Formula & Symmetry & System & Theory & Static refractive index in the independent-particle approximation & Long-wavelength birefringence in the independent-particle approximation \\
\hline
AgPb$_2$BS$_4$ & I$\bar{4}$2m, tetragonal & gap: HSE06, wavelength: 589, thickness: 500 & r2SCAN+rVV10 with independent particles and HSE06's gap, at long wavelengths & 3.50 & 0.214 \\
Cs$_2$InAlH$_6$ & C2/m, monoclinic & gap: HSE06, wavelength: 589, thickness: 500 & r2SCAN with independent particles and HSE06's gap, at long wavelengths & 1.99 & 0.544 \\
Cs$_2$KO$_4$Rb & #5 & gap: HSE06, wavelength: 589, thickness: 500 & r2SCAN with independent particles and HSE06's gap, at long wavelengths & 1.67 & 0.097 \\
RbZn$_4$As$_3$ & P4/mmm, tetragonal & gap: HSE06, wavelength: 589, thickness: 500 & r2SCAN with independent particles and HSE06's gap, at long wavelengths & 3.18 & 0.116 \\